Simulation summary

bare W(110) surface relative to amorphous SiO2 with 4.1 OH nm⁻², initial uptake of HfCl4 after the inhibitor 1,3-diisopropylimidazol-2-ylidene (100 Pa; a layer with a one-molecule gap in each cell wherever it stays, which leaves SiO2 with none), under 10 Pa of precursor; transition-state theory on r2SCAN+rVV10 (no better than guessing on published processes) (remark: this method missed its lab check on sticking probabilities; first steps on ideal surfaces, not a film's selectivity; one patch of a glass that a learned potential made; the slab has a lower form; this approach missed its lab check on selectivity; uptake on SiO2 may be too high; uptake on W(110) may be too high); log10 of the uptake rate on W(110) over that on SiO2 (150 °C) 0.0; log10 of the uptake rate on W(110) over that on SiO2 (250 °C) 0.0; log10 of the uptake rate on W(110) over that on SiO2 (350 °C) 0.0